First-principles data

low-density a-InGaZnO₄ (5.53 g/cm³) with interstitial H (S1 (168-atom structural model)) was studied in HSE06 + transition-state theory with r²SCAN prefactors (remark: a learned potential made the glass; the activation energy is too high, to judge by measurements), where its log10 D0 (cm²/s), q = +1, 100–400 °C equals -1.2. Within DD-PBE0 + transition-state theory with r²SCAN prefactors, interstitial H in amorphous Ga-Zn oxide (Ga:Zn = 1:1) (162-atom sample no. 8) (remark: a learned potential made the glass; the activation energy is too high, to judge by measurements) is found to have a log10 D0 (cm²/s), q = +1, 100–400 °C of -1.6. Within HSE06 (relaxed in HSE06) + transition-state theory with r²SCAN prefactors, interstitial H in amorphous In-Ga-Zn oxide (In:Ga:Zn = 3:1:1) (168-atom sample no. 6) (remark: a learned potential made the glass; the activation energy is too high, to judge by measurements) is found to have a log10 D0 (cm²/s), q = +1, 100–400 °C of -2.1. Within HSE06 + transition-state theory with r²SCAN prefactors, H interstitial in amorphous Ga-Zn-O (Ga:Zn = 1:2) (S3 (156-atom structural model)) (remark: a learned potential made the glass; the activation energy is too high, to judge by measurements) is found to have a log10 D0 (cm²/s), q = +1, 100–400 °C of -1.3. H_i defect in amorphous In-Ga-Zn oxide, cation ratio In:Ga:Zn = 4:2:3 (S1 (168-atom structural model)) was studied in DD-PBE0 + transition-state theory with r²SCAN prefactors (remark: a learned potential made the glass; the activation energy is too high, to judge by measurements), where its log10 D0 (cm²/s), q = +1, 100–400 °C equals -0.2. H_i defect in amorphous In-Ga-Zn oxide, cation ratio In:Ga:Zn = 1:2:1 (S1 (171-atom structural model)) was studied in HSE06 (relaxed in HSE06) + transition-state theory with r²SCAN prefactors (remark: a learned potential made the glass; the activation energy is too high, to judge by measurements), where its log10 D0 (cm²/s), q = +1, 100–400 °C equals -0.8. Within HSE06 (relaxed in HSE06) + transition-state theory with r²SCAN prefactors, oxygen vacancy (V_O) in amorphous indium zinc oxide with In:Zn = 2:1 (S5 (168-atom structural model)) (remark: a learned potential made the glass; not checked against measurements; corrected for the glass's own relaxation) is found to have a log10 D0 (cm²/s), q = +2, 100–400 °C of -0.5. Within r²SCAN + transition-state theory, an O vacancy in amorphous In-Ga oxide (In:Ga = 3:1) (180-atom sample no. 6) (remark: a learned potential made the glass; not checked against measurements; corrected for the glass's own relaxation) is found to have a log10 D0 (cm²/s), q = +2, 100–400 °C of -0.3. Within HSE06 + transition-state theory with r²SCAN prefactors, V_O in a-In-Ga-Zn-O (In:Ga:Zn = 2:1:2) (S7 (161-atom structural model)) (remark: a learned potential made the glass; not checked against measurements) is found to have a log10 D0 (cm²/s), q = +2, 100–400 °C of -0.7. Within HSE06 (relaxed in HSE06) + transition-state theory with r²SCAN prefactors, H_i defect in amorphous In-Ga-Zn oxide, cation ratio In:Ga:Zn = 2:3:1 (S6 (174-atom structural model)) (remark: a learned potential made the glass; the activation energy is too high, to judge by measurements) is found to have a log10 D0 (cm²/s), q = +1, 100–400 °C of -1.8.